Simulation summary

With r2SCAN, we obtain for the Si vacancy (V_Si) near the SiO2/4H-SiC(1-100) interface (2.1 Å into the 4H-SiC from interface 2, at a site bonded to 4 C) (remark: one site in one model; the same calculation in HSE06 missed its lab check) an effective correlation energy U (charge -2) of 0.52 eV and an effective correlation energy U (charge -3) of 0.63 eV.